Compound	Symmetry	System	Theory	Remark	Result
adsorbed MoO₂I₂ on Mo(321) with preadsorbed O at 10.8 atoms/nm²	-	in-plane cell area 1.11 nm²	r2SCAN+rVV10//rev-vdW-DF2	the same calculation in rev-vdW-DF2 missed its lab check on clean surfaces; the layer rearranges into a higher form than its reference, and a lower one may exist; it may split as it lands	adsorption energy E_ads (negative = bound) -4.07 eV; coverage-induced change in adsorption energy from the clean surface (positive if weaker) 3.75 eV
Ge(100)-(2×1) surface with every surface dimer terminated by one Br per atom	-	etch step (*Ge)2GeBr2 + F(g) → (*Ge)GeBr2F + *Ge• (F• breaking the Ge-Ge back bond; once the site has reacted with 1 Br2), surface area of 1.28 nm² per cell	r2SCAN+rVV10	not checked against measurements; includes the strain of a crowded layer; its electronic state is in doubt; one ligand starts as a bridge to another atom; other bonds change too	reaction energy from the separated reactants to the product -4.17 eV
reaction Ru(EtCp)(dmpd)* → Ru(CH3C(CH2)CHC(CH2)CH2)(EtCp)* + H* on Ru(10-15) precovered with 5.9 CO per nm²	-	1.69 nm² cell, dmpd: 2,4-dimethylpentadienyl	r2SCAN+rVV10//rev-vdW-DF2	the same calculation in rev-vdW-DF2 missed its lab check on clean surfaces' barriers; any barrier to entering the layer is left out	transition-state energy referenced to the vapor-phase reactant -3.65 eV
bare Cu(111) surface	-	surface Cu atom (bonded to 9 Cu, and to Cl of the adsorbate; 0.1 Å above the adsorbate-free surface's top heavy atom; one of 3 alike) beside intact adsorbed Al2Cl6, surface coverage 1.14 nm⁻²	r2SCAN+rVV10	partly dissociated, with a bond stretched by over 18%; at best metastable, as a reacted form is lower	minimum bond distance r_min(Cu–Cu) 2.52 angstrom; maximum Cu–Cu bond length 2.55 angstrom; Cu–Cl(ads) bond length 2.56 angstrom
amorphous oxide with a metal composition of In:Ga:Zn = 2:1:3	-	O atom (bonded to 2 In and 2 Zn; 2.78 Å from the defect) at an O vacancy holding one H (charge +1; as H on metal; the missing O was bonded to 2 In and 2 Zn; nearest metals Zn at 1.8 Å, In at 2.0 Å, In at 2.5 Å, Zn at 2.7 Å and In at 3.5 Å)	r²SCAN	not checked against measurements; a learned potential made the glass; without the cell's charged background, about 0.2 eV higher per unit of positive charge; with the core hole its sign may differ	O 1s BE shift (initial state only) vs. mean O BE of the defect-free film -0.12 eV; initial-state O 1s core-level binding energy shift relative to the same atom in the defect-free structure 0.09 eV
amorphous SiO2 with 4.1 OH per nm²	-	Zr atom (in C6H16N2Zr; bonded to 2 N, and to 2 O of the surface) of the adsorbed product of the step O-H* + O-Zr(NEtMe)3* → (O)2Zr(NEtMe)2* + HNEtMe (earlier: Zr(NEtMe)4 binds at O-H and loses NEtMe as HNEtMe), coverage 0.69 per nm²	PBEsol ΔSCF on r2SCAN+rVV10 geometries	not checked against measurements; one small patch, and a learned potential made the glass; the surface is metastable, as it has a lower form; the product may have lower forms; less sure for a transition metal in a compound	core-level Zr 3d5/2 binding-energy shift (relative to Zr bonded to 4 N in gaseous Zr(NEtMe)4) 1.48 eV
N_O near the a-Al₂O₃/a-InGa₃Zn₂O₈ interface	-	a-Al₂O₃ side, 5.2 Å from interface 1, site with 4 Al nearest neighbors	r²SCAN	one site in one model; a metastable level in HSE06; includes a wider rearrangement of the stack; the same calculation in HSE06 missed its lab check	+3/+2 trap level above the valence band edge of amorphous InGa₃Zn₂O₈ 0.68 eV; +2/0 trap level above the valence band edge of amorphous InGa₃Zn₂O₈ 0.74 eV
KTO	#221	cubic perovskite-type, shear loading on the (110)[1-10] system, other σ_ij = 0	r²SCAN	-	small-strain shear modulus 192 GPa
zero-bias junction of FE Hf₀.₅Zr₀.₅O₂(001) (Pca2_1) with Ti-terminated TiN(111) on both sides	-	10 cation monolayers, chemically ordered, rocksalt TiN epitaxially strained to the ferroelectric, atomically sharp interfaces, monodomain, P referenced to the Fm-3m fluorite phase	spin-polarized r2SCAN+rVV10 on geometries relaxed without spin	the same calculation in HSE06 missed its lab check; the film became distorted at an interface	electron barrier height for polarization directed toward the interface 0.41 eV
Zr/GaS monolayer with one upper-face S monovacancy (one Zr atom, no substrate)	-	-	r2SCAN+rVV10	not checked against measurements; may not be converged; leaving the opening costs more; a lower state that displaces an atom of the sheet isn't counted	out-of-plane migration barrier through the layer, starting at the deepest site 1.52 eV
fluorinated m-HfO₂(-111), F areal density 18.3 × 10¹⁴ cm⁻²	-	top Hf atom (originally bonded to 6 F; already out on the surface, 6.3 Å from its lattice site) carrying 3 OH (the surface has 3 F fewer), restructured surface, 1.31 nm² supercell	r2SCAN+rVV10	includes a rearrangement of the surface; the surface has many rebuilt forms, and lower ones may exist; the surface is metastable, as it has a lower form	Bader net atomic charge (NAC) of Hf 2.82 e; total Bader charge of the ligands -2.02 e; Hf atom outward displacement -1.24 angstrom; shortest Hf–surface bond length 2.10 angstrom; number of unbroken bonds between the Hf atom and the surface 1
hydroxylated anatase TiO₂(001) surface (4.7 terminal OH/nm²)	-	surface Ti atom (bonded to 5 O, and to N of the adsorbate; 1.5 Å below the adsorbate-free surface's top heavy atom) beside intact adsorbed imidazole, surface coverage 0.78 nm⁻²	r2SCAN+rVV10	the real surface's full reconstruction is left out	shortest Ti-O bond distance 1.83 angstrom; longest Ti–O bond length 2.02 angstrom; Ti–N(ads) bond length 2.23 angstrom
bare RuO2(110)	-	ordered monolayer of the sulfonic acid C8H18O3S (R-SO3H → RSO3* + H*, R = octyl, H* on a surface anion), 2.55 molecules per nm², 1 per cell	optB88-vdW on rev-vdW-DF2 geometries	not checked against measurements; r2SCAN+rVV10's magnetism here may be an artefact; noisy by about 0.05 eV	bare-substrate work function 5.75 eV
amorphous oxide with a metal composition of In:Ga:Zn = 10:1:1	-	O atom (bonded to 4 In; 2.90 Å from the defect) at an O vacancy (charge 0; the missing O was bonded to 2 In and 1 Ga; nearest metals Ga at 1.5 Å, In at 1.6 Å, In at 2.3 Å, In at 3.2 Å and In at 3.5 Å)	HSE06 on r2SCAN geometries	such values missed their lab check; a learned potential made the glass; the sign means little, as η is near 1	C_Q(¹⁷O) -2.69 MHz
N_O near the a-HfO₂/a-InGaZn₄O₇ interface	-	2.9 Å into the amorphous InGaZn4O7 from interface 2, at a site bonded to 1 Ga + 3 Zn, Fermi level at the VBM of amorphous InGaZn4O7, against N2 molecules and O2 molecules	HSE06	one site in one model; not checked against measurements	E_form(q = 0) 4.81 eV; E_form(q = -1) 6.58 eV
c-indium(III) oxide	-	rhodium substitutional on indium, charge +2, spin 1, on the In site with 6 O at a mean 2.18 Å, about Ci symmetry, nucleus: In with 6 O at 2.10 to 2.27 Å, 3.87 Å from the atom with the most spin, mean of 2 alike	DD-PBE0 on HSE06 geometries	-	e²Qq/h of ¹¹⁵In -158 MHz; N↑ − N↓ in the atom's Voronoi cell 0.000 electrons
silicon	#227	V dopant replacing Si at the Frank partial bounding an intrinsic stacking fault, Burgers vector 1/3⟨111⟩, line along ⟨110⟩, fault plane (111), core structure: 5/7 ring, with every atom fourfold, one defect per 15.4 Å of line	HSE06 on r2SCAN geometries	the same calculation in r2SCAN missed its lab check	defect–dislocation interaction energy at E_F = E_g/2 above the VBM, attraction counted as positive, charge 0 at the core and -1 in bulk 2.00 eV; dislocation binding energy of the defect with charge 0, positive if attractive 2.34 eV; dislocation binding energy of the defect with charge -1, positive if attractive 1.68 eV
a Si dangling bond (backed by three O) near the interface of SiO2 on Si0.75Ge0.25(110) strained to Si	-	4.3 Å into the amorphous SiO2 from interface 2, total charge 0, reaction: Si-H + HF → Si-F + H2	HISS	one path at one site in one model; not checked against measurements	forward barrier height 1.82 eV
glassy ZnSnO₃	-	reaction Zn-O + H2 → Zn-H + H-O of one molecule with one Zn-O bond, for cleavage of an individual 2 Å Zn–O bond chosen for a low-lying transition state, target Zn bearing 4 O, departing O shared by 1 Zn and 2 Sn at 102° and 117° to that bond	r2SCAN+rVV10	this method missed its lab check on reaction energies; a learned potential made the glass; other bonds change too; the search is unsure in glasses with a metal; reducing the cations instead may be far more favourable	Gibbs energy of reaction Δ_rG (25 °C, all partial pressures 1 bar) 1.06 eV; Gibbs energy of reaction Δ_rG (400 °C, all partial pressures 1 bar) 1.54 eV; Gibbs energy of reaction Δ_rG (900 °C, all partial pressures 1 bar) 2.19 eV
reactant complex of the gas-phase ligand exchange Sc(MeCp)3 + AlCl3 → Sc(MeCp)2Cl + Al(MeCp)Cl2	-	calculated as a singlet	ωB97X-D3(BJ)	-	Al–C distance (bond formed in the reaction) 2.13 angstrom; Mayer bond order of the Al–C bond formed in the reaction 0.67
hexagonal lanthana	-	chromium substitutional on lanthanum, μ_tot(q = +1) = 2 μB, μ_tot(q = 0) = 3 μB	DD-r2SCAN	-	configuration-coordinate difference ΔQ between the q = +1 and q = 0 equilibrium geometries 2.84 amu^½ Å; largest single-atom relaxation between charge states +1 and 0 0.24 angstrom
F occupying the oxygen site in underdense a-InGaZnO₄ (ρ = 4.75 g cm⁻³)	-	averaged over 3 defect sites whose anion is coordinated to 1 Ga and 1 Zn, electron chemical potential at the CBM, atomic reservoirs ½F₂ and ½O₂	HSE06	a learned potential made the glass; not checked against measurements; some of its traps are shallow in r2SCAN, and may ionise in a larger cell	E_form, charge state -1 -0.02 eV
amorphous oxide of In and Zn in the atomic ratio 2:1	-	O atom (bonded to 3 In; 3.95 Å from the defect) at an O vacancy holding one H (charge -1; as H on metal; the missing O was bonded to 2 In and 1 Zn; nearest metals In at 1.4 Å, In at 2.0 Å, Zn at 3.1 Å, Zn at 3.2 Å and In at 3.7 Å)	r²SCAN	such values missed their lab check; a learned potential made the glass; metals trap two of the electrons, and in HSE06 such forms are almost never as stable as charge +1; includes a lasting rearrangement of the glass	C_Q(¹⁷O) 3.19 MHz; EFG asymmetry parameter η 0.76
antiferrodistortive STO	-	cadmium substitutional on titanium, charge -1, spin 1/2, about C1 symmetry, nucleus: Ti with 6 O at 1.87 to 2.05 Å, 2.02 Å from the atom with the most spin	HSE06	this charge is never the stable one; some of the distortion may be the host's own	p contribution to the site's PAW-sphere spin magnetisation -0.003 electrons; d-orbital spin population in the atom's PAW sphere -0.030 electrons
alpha-aluminium fluoride	-	bromine substitutional on fluorine	HSE06	-	PL band width W(300 K) for electron capture by the +1 state 0.85 eV
Mo diffusion along the coincidence interface of Ru(0001) with Ta-terminated WC-type TaN(0001)	-	matched at 16:13 surface cells, rotated by 13.9°, TaN strained by 2.2% and 2.2%	RPBE	the same calculation in r2SCAN missed its lab check; an idealized interface; metastable, as the host can rebuild around the defect	substitutional molybdenum–ruthenium vacancy pair energy relative to the most stable molybdenum state there 1.33 eV
monoclinic ZrO2	P21/c	Mg on Zr's site next to a vacancy of O, charge +1, spin 1/2, on the O site with 3 Zr at a mean 2.09 Å, about C1 symmetry, nucleus: Zr with 7 O at 2.05 to 2.31 Å, 2.31 Å from the atom with the most spin	DD-PBE0 on HSE06 geometries	this charge is never the stable one; the isotropic part is numerically unsure by about 3 MHz; the isotropic part lacks core polarization	isotropic ⁹¹Zr HFCC 8.17 MHz
cubic yttria	-	zirconium–fluorine defect pair (Zr_Y–F_O), lowest formation energy configuration for each q	HSE06	not checked against measurements	relaxation volume in charge state -1 with the Fermi level at the valence band maximum 3.8 Å³; relaxation volume ΔV_rel of the -1 charge state, Fermi energy at the conduction band edge -0.8 Å³
bare MgO(100) modified by 2:1 Cl-for-O replacement (2.8/nm²)	-	recoil ejection of Mg from the surface, outward kick perpendicular to the surface on the Mg atom (1 Mg-O plus 3 Mg-Cl surface bonds, 0.40 Å below the top atom), 1.41 nm² supercell at 0 K, one trajectory after 11.14 eV recoil	r2SCAN molecular dynamics	-	magnetic moment from the spin density inside the Mg's atomic spheres at a simulation time of 5.77 fs 0.00 μ_B; magnetic moment from the spin density inside the Mg's atomic spheres at a simulation time of 11.7 fs 0.00 μ_B; magnetic moment from the spin density inside the Mg's atomic spheres at a simulation time of 16.88 fs 0.00 μ_B; magnetic moment from the spin density inside the Mg's atomic spheres at a simulation time of 23.71 fs 0.00 μ_B; magnetic moment from the spin density inside the Mg's atomic spheres at a simulation time of 31.72 fs 0.00 μ_B; magnetic moment from the spin density inside the Mg's atomic spheres at a simulation time of 39.74 fs 0.18 μ_B
the reaction TiCl4* + SiH3* → TiCl3* + SiH3Cl* on Si/Ti-terminated C54-TiSi2(131) (axes a < b < c)	-	-	rev-vdW-DF2	this method missed its lab check; the saddle has no imaginary mode on a rigid slab; the barrier may be too low, as DFT didn't follow the whole path	activation barrier from reactants adsorbed at infinite separation 1.31 eV
β-silicon nitride	-	palladium substitutional on silicon, charge -3, spin 1/2, about C1 symmetry, nucleus: Pd with 4 N at 2.01 to 2.26 Å and 1 Si at 2.41 Å, part of the defect and with the most spin	DD-PBE0 on HSE06 geometries	transition-metal guests' couplings missed their lab check; the orbital term is left out, and may be large	isotropic hyperfine constant a_iso of palladium-105 -21.7 MHz; ¹⁰⁵Pd axial hyperfine constant b (with A∥ = a + 2b) 31.8 MHz
tetragonal rutile stannic oxide	-	zinc substitutional on tin, charge +2, spin 2, about C2v symmetry, nucleus: Sn with 6 O at 2.01 to 2.16 Å, 2.16 Å from the atom with the most spin, mean of 2 alike	HSE06	a lower, rearranged state exists	N↑ − N↓ in the atom's Voronoi cell -0.006 electrons; local s-channel spin population (PAW-sphere projection) -0.004 electrons; p contribution to the site's PAW-sphere spin magnetisation -0.007 electrons; d-orbital spin population in the atom's PAW sphere -0.002 electrons; f-electron spin density integrated over the atomic PAW sphere 0.001 electrons